LDA gives a (110) film of HfIrSn (about 9 Å thick) a density of states within about 0.2 eV of the Fermi energy of 0.954 states/eV per atom.
HSEsol gives P_N in Th2NBiO in I-4m2 (1-in-5 replacement) a calculated maximum bandgap in the neighbourhood of the Fermi energy of 0.752 eV and a calculated occupied-unoccupied gap of 0.752 eV.
LDA predicts that Mg_In in Sc3Zn2In in P4/mmm (dopant: Mg, 25%) has a density of states within about 0.4 eV of the Fermi energy of 0.820 states/eV per atom.
r²SCAN predicts that C_N (next to 4 Sc) in ordered Sc0.5Al0.5N in R3m (1-in-16 replacement) has a lattice parameter a of 3.254 Å, a unit cell dimension c of 32.70 Å, a ⟨dNN⟩ (dopant site, 4-fold coordination) of 2.143 Å and a change in average atomic volume of 0.812 %.
HSE06 gives the (100) facet of BaPtGa3 in I4mm (11.2 Å thick) a WF of 3.5 eV.
PBEsol predicts that the (11-20) facet of Ba2PtAl2 in R-3m (6.4 Å thick) has a ⟨dNN⟩ of 2.800 Å, a vertical distance between the film's topmost and bottommost nuclei of 5.322 Å and a minimum interatomic distance of 2.500 Å.
LDA predicts that NbMn2S6 in C2/m has a density of states within about 0.2 eV of the Fermi energy of 0.489 states/eV per atom, a near-EF spin polarization of -60.02 % and a largest on-site spin moment of 2.424 μ_B.
r²SCAN gives Al5N2PSb2 in Imm2 an E_f of -0.5 eV/atom.
r²SCAN predicts that the (010) facet of MgSn5Te6 in C2/m (19.8 Å thick) has a calculated minimum direct band gap of 0.549 eV.
HSE06 gives the (100) facet of Nb3B4 in Immm (4.7 Å thick) (remark: doubtful: it includes the strain energy of another functional's geometry) a γ_surf of 3.5 J/m².
r²SCAN predicts that Va_P[0] (site 3 of 5) in Ba2P7Br in P21/m (supercell of 40 atoms) has a net μ_spin per cell of 1 μ_B and a largest on-site spin moment of 0.096 μ_B.
WC predicts that AgCu9 in Pmmm has a density of states within about 0.2 eV of the Fermi energy of 0.281 states/eV per atom.
HSE06+D3(BJ) gives an ultrathin sheet of TaSn3S8 in C2/m (thickness 1 layer) (remark: doubtful: it includes the strain energy of another functional's geometry) an E_f of -0.6 eV/atom.
PBEsol+D3(BJ) predicts that the (100) facet of Rb2GeClBr3 in Immm (12.9 Å thick) has an ionisation energy of 4.6 eV.
r²SCAN predicts that the (100) facet of FrTl2Cl3 in I4/mmm (4.7 Å thick) has an ionisation energy of 5.7 eV.
HSE06 gives Ta substituting for In in TlSe-type InGaTe2 in I4/mcm (1 in 8) (remark: doubtful: the moment doesn't fit the electron count, so bands are partly filled on this k-mesh) a calculated occupied-unoccupied gap of 0.000 eV, a net μ_spin per cell of 2.75 μ_B and a largest on-site spin moment of 1.574 μ_B.